First-principles data

crystal, symmetry, case, method, remark, result
4H-silicon carbide, -, "chlorine-for-carbon substitution, 4H polytype, C(h) site, neutral charge state, 1 unpaired electron, defect concentration 1×10²⁰ cm⁻³, directionally averaged", HSE06 (partly with r²SCAN force constants) + T-matrix and Boltzmann transport, "the same calculation in r2SCAN missed its lab check; leaves out scattering by the defect's spin or reorientation; from a small supercell, whose images affect the defect strongly", relative lowering of the 300 K lattice thermal conductivity 51 %; extra thermal resistivity at T = 300 K 2.2 m K/kW
rupture of the Si–N linkage of Si(NH₂)(OH)₂–NH₂ (a molecular model of silicon nitride) by H₃PO₄ and H₃O⁺ acting together in water, -, "1 M pre-complexed etchant, +3 explicit H2O, associative route", r²SCAN-D4/SMD//B3LYP-D4, this method missed its lab check; the change with temperature is unreliable; ωB97M-V's Si-N barriers are far below those from measured etch rates, log10 of the Eyring rate constant per bond (s⁻¹) at 80 °C and 1 M preassociated etchant 8.1; log10 of the Eyring rate constant per bond (s⁻¹) at 160 °C and 1 M preassociated etchant 9.3
diffusion of the pair of substitutional Ta and a vacancy on Al sites along the Σ5 (310)[001] symmetric tilt grain boundary in CsCl-type IrAl, -, -, r²SCAN, not checked against measurements, "energy barrier to migration along [001] 3.09 eV; energy barrier to migration along [13̄0] 5.44 eV; lowest activation energy for migration along the boundary minus that in the bulk -1.29 eV; migration barrier in the easiest direction minus the bulk's, plus the segregation energy -2.49 eV"
m-zirconia, -, "platinum-for-zirconium substitution, charge -3, spin 1/2, about C1 symmetry, nucleus: Pt with 4 O at 2.02 to 2.33 Å and 1 Zr at 2.79 Å, part of the defect and with the most spin", PBEsol on HSE06 geometries, this charge is never the stable one, spin density integrated over the atom's Voronoi cell 0.551 electrons
amorphous Ta₂O₅ with 4.7 OH groups/nm², -, "Cl atom (in Cl3Si; bonded to Si; one of 3 alike) of reacted SiCl4 (split into Cl3Si (on O) and Cl (with no bond to the surface)), adsorbate coverage of 0.79 per nm²", PBEsol ΔSCF on r²SCAN+rVV10 geometries, "not checked against measurements; one small patch, and a learned potential made the glass; the surface is metastable, as it has a lower form; other products may be lower", Cl 2p3/2 binding energy minus that of Cl bonded to Si in gaseous SiCl₄ -2.46 eV
adsorbate-free AlN(101̄0), -, "ordered monolayer of the phosphonic acid C6H7O3P (R-PO(OH)2 → RPO3H* + H*, R = phenyl, H* on a surface anion)", r²SCAN+rVV10 on rev-vdW-DF2 geometries, "not checked against measurements; a small difference, which magnifies errors; at one density or more, protons moved, so the layer isn't quite the equation's product", reaction energy per additional molecule as coverage goes from 2.59 to 3.24 nm⁻² (negative if favourable) -7.8 eV
amorphous InGaZnO₄ with 6.9 OH groups/nm², -, "N atom (bonded to 3 C, and to Zn of the surface) of intact adsorbed (3-dimethylaminopropyl)dimethylindium, adsorbate coverage of 0.86 per nm²", HSE06 ΔSCF on r²SCAN+rVV10 geometries, "its lab check passed, but had no case like this; one small patch, and a learned potential made the glass; the surface is metastable, as it has a lower form; partly dissociated, with a bond stretched by over 18%; a bond of the surface opens", "N 1s core ionization energy (relative to the vacuum level of the surface with no adsorbate, calibrated using one experimental peak) 404.93 eV"
*CHNH₂ → *CNH₂ + *H on Ni₂Al₃(101̄1) (Al-terminated), -, -, harmonic transition-state theory on RPBE//rev-vdW-DF2, -, "log10 of the forward rate coefficient in s⁻¹ at 200 °C -2.1; log10 of the forward rate coefficient in s⁻¹ at 300 °C 0.6; log10 of the forward rate coefficient in s⁻¹ at 400 °C 2.5; log10 of the reverse rate coefficient in s⁻¹ per surface site at 300 °C, for unit coverages of the reacting species 0.6"
Ta2N, P-31m, "Ga on Ta's site, rich limits set by the pure elements or spontaneous vacancies, ignoring other compounds", RPBE on r²SCAN geometries, not checked against measurements, "defect formation energy of dissolved Ga, Ta-rich chemical potentials, bulk Ga reference 2.33 eV; defect formation energy of dissolved Ga, N-rich chemical potentials, bulk Ga reference 1.16 eV"
SiH₃ adsorbed on Si-terminated TaSi₂(101̄2) precovered with 7.9 Br per nm², -, surface cell area 1.53 nm², RPBE//rev-vdW-DF2, the same calculation in rev-vdW-DF2 missed its lab check on clean surfaces; the surface itself rearranges; an adsorbed state may be short-lived; the layer has a lower arrangement that the search missed; may include a further rebuilding of the surface, E_form using SiH₄ gas and H₂ gas as references 1.34 eV; change in adsorption energy relative to the clean surface (positive = weaker binding) 1.71 eV
"Ir(111), with a quarter layer of O in fcc hollows (2×2)", -, "surface O atom (bonded to H, and to Si of the adsorbate; 2.0 Å above the adsorbate-free surface's top heavy atom) beside reacted SiH3(NEt2) (split into C4H11NSi (on Ir and O), OH (with O from the slab, with no bond to the surface) and H (on Ir)), coverage 0.98 per nm²", r²SCAN+rVV10, other products may be lower, bond distance R(O–H) 0.96 Å; oxygen–silicon bond distance to the adsorbate 1.65 Å
bare β-Ga2O3(010), -, "ordered monolayer of the sulfonic acid C8H18O3S (R-SO3H → RSO3* + H*, R = octyl, H* on a surface anion), 4.37 molecules per nm², 3 per cell", rev-vdW-DF2, this kind of calculation missed its lab check; such tilts were far too large, average chain tilt angle with respect to the surface normal 35 degrees